| Crystal | Space group | Case | Functional | Remark | Result | expt. |
|---|---|---|---|---|---|---|
| Ge2SSe | Pmc21 | sheet, 1 layer | PET-OMAD-S (machine-learned potential) | doubtful: it includes the strain energy of another functional's geometry | ΔE<sub>f</sub> -0.2 eV/atom | - |
| H<sub>4</sub>NBr | P-43m | (110) slab, 8.4 Å thick layer | DFT-PBEsol | - | specific surface energy 0.2 J/m^2 | - |
| InSe | R3m | - | PBE+D3(BJ) | - | V/N 29 Å³/atom | - |
| NbOBrI | C2 | - | DFT-HSE06 | - | calculated E<sub>g</sub> (direct) 1.795 eV | - |
| AuCuSn2 | Imm2 | (010) surface, 5.3 Å film | DFT-PBE | - | specific surface energy 0.9 J/m^2 | - |
| TiVO<sub>4</sub> | P-42<sub>1</sub>m | (100) slab, 9.1 Å thick layer | MACE-MPA-0 (machine-learned potential) | - | specific surface energy 0.6 J/m^2 | - |
| PtAs2 | C2/m | (001) surface, 5.5 Å film | DFT-PBEsol | - | DOS near E<sub>F</sub> (about ±0.2 eV) 0.331 states/eV per atom | - |
| RuCoPdNiSi8 | Cm | - | DFT-PBE | - | DOS near E<sub>F</sub> (about ±0.4 eV) 0.291 states/eV per atom | - |
| WMo2 | I4/mmm | (001) surface, 14.1 Å film | DFT (LDA) | - | work function Φ 4.2 eV | - |
| rock-salt HfC | Fm-3m | (001) surface, 6.9 Å film | DFT-PBE | - | DOS near E<sub>F</sub> (about ±0.2 eV) 0.163 states/eV per atom | - |
| Sc2AlN3 | C2/c | - | RPBE | doubtful | m<sub>e</sub>* 0.31 m0 | - |
| ordered Al<sub>0.5</sub>In<sub>0.5</sub>P<sub>0.5</sub>Sb<sub>0.5</sub> | Pmm2 | - | DFT-PBEsol | - | V/N 27 Å³/atom | - |
| PtTe | R-3m | (11-20) surface, 4.0 Å film | DFT-PBEsol | - | specific surface energy 1.0 J/m^2 | - |
| MoC | P6<sub>3</sub>/mmc | (10-10) slab, 10.1 Å thick layer | DFT-PBE | - | work function Φ 4.4 eV | MoC (phase not stated): work function 3.8 eV |
| HfZr<sub>2</sub>TaS<sub>8</sub> | - | Y<sub>Zr</sub> defect (site 1 of 2) in a sheet, sublattice concentration 1/4 | DFT-PBEsol | - | lattice parameter along the a axis 6.233 angstrom; lattice constant b 7.168 angstrom; thickness between the outermost atoms 3.008 angstrom; ⟨d⟩ from the doped site to its 6 NNs 2.671 angstrom; areal strain based on area per atom 3.156 % | - |
| Co<sub>2</sub>Al<sub>5</sub> | C2/m | - | DFT-PBE | doubtful: it includes the strain energy of another functional's geometry | ΔE<sub>f</sub> -0.3 eV/atom | Co2Al5 (hexagonal, P63/mmc): formation enthalpy -70 kcal/mol |